Simulation summary

Task: estimate the r2SCAN result for CaMg2Pd3 (P4/mmm).
Answer: interband contribution to ε2 at 3 eV 5.9 and interband contribution to ε2 at 5 eV 4.1

Task: estimate the r2SCAN result for W2GaSi3 (P4mm).
Answer: interband contribution to ε2 at 3 eV 20 and interband contribution to ε2 at 5 eV 22